Computed values

r2SCAN+rVV10 gives a ferroelectric Pca2_1 Hf$_{0.5}$Zr$_{0.5}$O$_{2}$(001) film sandwiched between O-terminated IrO$_{2}$(100) electrodes under short-circuit conditions (8 cation planes thick, ordered alloy, rutile IrO2 strained to fit the film, abrupt single-domain model, polarization counted from cubic fluorite, with 1/2 O removed and 1/2 F added for each outermost cation at its top interface, polarized away from the top interface, at the interface that the polarization points toward) (remark: not checked against measurements; the film reconstructed here) a N$_{contacts}$/A for O(film)–Ir(electrode) of 7.6 per nm², a shortest distance from a film oxygen atom to an electrode iridium atom of 1.91 Å, an interatomic distance averaged over O(film)···Ir(electrode) contacts of 2.03 Å, a N$_{contacts}$/A for Hf(film)–O(electrode) of 5.0 per nm², a shortest distance from a film hafnium atom to an electrode oxygen atom of 2.03 Å and an interatomic distance averaged over Hf(film)···O(electrode) contacts of 2.12 Å.